Calculated properties

tetragonal PaOS (P4/nmm) / r²SCAN shifted to the HSE06 gap / index of refraction at 589 nm for light polarized perpendicular to the c-axis: 1.91 / refractive index along the c axis at 589 nm: 2.40
monoclinic AgIr(SO₄)₂ (C2/m) / r²SCAN shifted to the HSE06 gap / RI at 589 nm (vibration direction 31° from a): 1.85 / n (E ∥ b, λ = 589 nm): 1.87 / refractive index n for 589 nm light polarised at 28° to the c axis: 1.91
BaCaGeO4 (P21/m) / r²SCAN shifted to the HSE06 gap / n (E ∥ b, λ = 589 nm): 1.76 / RI at 589 nm (vibration direction 28° from a): 1.79 / refractive index n for 589 nm light polarised at 10° to the c axis: 1.82
orthorhombic cesium auride (Cmcm) / r²SCAN shifted to the HSE06 gap+SOC / refractive index along the a axis at 589 nm: 2.51 / n (E ∥ b, λ = 589 nm): 2.62 / refractive index along the c axis at 589 nm: 3.62
hexagonal ScGaO₃ (P6₃/mmc) / r²SCAN shifted to the HSE06 gap / index of refraction at 589 nm for light polarized perpendicular to the c-axis: 2.00 / refractive index along the c axis at 589 nm: 1.95
MnBr2Cl2 (C2/c) / r²SCAN+U+rVV10 shifted to the HSE06 gap / RI at 589 nm (vibration direction 34° from a): 0.22 / refractive index n for 589 nm light polarised at 22° to the c axis: 1.77 / n (E ∥ b, λ = 589 nm): 2.75
monoclinic C₁₆H₁₈BrNO₂ (P2₁) / r²SCAN+rVV10 shifted to the HSE06 gap / refractive index n for 589 nm light polarised at 32° to the c axis: 1.64 / n (E ∥ b, λ = 589 nm): 1.79 / RI at 589 nm (vibration direction 42° from a): 1.89
monoclinic V₃O(PO₄)₃ (P2₁/m) / r²SCAN+U shifted to the HSE06 gap / refractive index at 589 nm approximately along c*: 1.55 / n (E ∥ b, λ = 589 nm): 1.97 / RI at 589 nm (vibration direction 6° from a): 2.02
CaYCuSe2S (Cmcm) / r²SCAN shifted to the HSE06 gap / refractive index along the a axis at 589 nm: 2.83 / n (E ∥ b, λ = 589 nm): 2.79 / refractive index along the c axis at 589 nm: 2.79
C3H6BrLiN2 (P21/c) / r²SCAN+rVV10 shifted to the HSE06 gap / refractive index n for 589 nm light polarised at 21° to the c axis: 1.56 / RI at 589 nm (vibration direction 30° from a): 1.60 / n (E ∥ b, λ = 589 nm): 1.72
Ra(OH)2·H2O (P21/m) / r²SCAN shifted to the HSE06 gap / RI at 589 nm (vibration direction 57° from a): 1.62 / refractive index n for 589 nm light polarised at 33° to the c axis: 1.64 / n (E ∥ b, λ = 589 nm): 1.67
monoclinic K₃ScCr₂S₆ (C2/m) / r²SCAN shifted to the HSE06 gap / refractive index at 589 nm normal to the ab plane: 2.37 / n (E ∥ b, λ = 589 nm): 2.68 / refractive index along the a axis at 589 nm: 2.68
orthorhombic RaGdAgSe₃ (Cmcm) / r²SCAN+rVV10 shifted to the HSE06 gap / refractive index along the a axis at 589 nm: 2.80 / n (E ∥ b, λ = 589 nm): 2.70 / refractive index along the c axis at 589 nm: 2.78
monoclinic BiIn₃S₄ (Cc) / r²SCAN+rVV10 shifted to the HSE06 gap / RI at 589 nm (vibration direction 4° from a): 3.43 / refractive index at 589 nm approximately along c*: 3.90 / n (E ∥ b, λ = 589 nm): 4.09
Mn3Ti3Te2O16 (Cm) / r²SCAN+U shifted to the HSE06 gap / refractive index n for 589 nm light polarised at 20° to the c axis: 2.12 / RI at 589 nm (vibration direction 22° from a): 2.23 / real part of the refractive index at 589 nm with the electric field 5° off the b axis: 2.34
double perovskite Sr₂CoTeO₆ / r²SCAN+U shifted to the HSE06 gap / real part of the refractive index at 589 nm with the electric field 11° off the b axis: 1.99 / refractive index at 589 nm approximately along c*: 1.99 / RI at 589 nm (vibration direction 13° from a): 2.00
monoclinic Rb₃Ba₂PuO₆ (C2/m) / r²SCAN shifted to the HSE06 gap / refractive index at 589 nm normal to the ab plane: 1.83 / RI at 589 nm (vibration direction 4° from a): 1.88 / real part of the refractive index at 589 nm with the electric field 3° off the b axis: 1.88
Tl5At2F3 (C2/m) / r²SCAN shifted to the HSE06 gap+SOC / refractive index n for 589 nm light polarised at 41° to the c axis: 3.13 / n (E ∥ b, λ = 589 nm): 3.40 / RI at 589 nm (vibration direction 45° from a): 3.55
triclinic C₁₂H₁₂Br₆N₆Re (P1̄) / r²SCAN+rVV10 shifted to the HSE06 gap / RI at 589 nm (vibration direction 30° from a): 1.81 / refractive index at 589 nm approximately along c*: 2.07 / real part of the refractive index at 589 nm with the electric field 24° off the b axis: 2.16
InGaF4 (C2/c) / r²SCAN shifted to the HSE06 gap / refractive index at 589 nm for light polarized almost perpendicular to the bc plane: 1.73 / refractive index n for 589 nm light polarised at 4° to the c axis: 1.86 / n (E ∥ b, λ = 589 nm): 1.88
orthorhombic Rb₂AgCoO₄ (Amm2) / r²SCAN+U shifted to the HSE06 gap / refractive index along the a axis at 589 nm: 2.35 / n (E ∥ b, λ = 589 nm): 1.59 / refractive index along the c axis at 589 nm: 2.04
trigonal Ba₃CeFe₂O₈ (P3̄m1) / r²SCAN+U shifted to the HSE06 gap / index of refraction at 589 nm for light polarized perpendicular to the c-axis: 1.99 / refractive index along the c axis at 589 nm: 2.14
CuAu2F8 (P21/c) / r²SCAN shifted to the HSE06 gap / refractive index at 589 nm normal to the ab plane: 1.56 / refractive index along the a axis at 589 nm: 1.85 / n (E ∥ b, λ = 589 nm): 1.86
monoclinic C₂H₁₀As₂N₂O₄ (C2/c) / r²SCAN+rVV10 shifted to the HSE06 gap / RI at 589 nm (vibration direction 6° from a): 1.69 / refractive index at 589 nm approximately along c*: 1.76 / n (E ∥ b, λ = 589 nm): 1.76